Calculated properties

Calculations on ZnNiTe (F-43m, #216) with HSE06 yield a calculated bandgap energy of 0.00 eV.
With r2SCAN, we obtain for Fe5TiS8 (R-3m, #166) a formation energy from the elements of -0.72 eV/atom.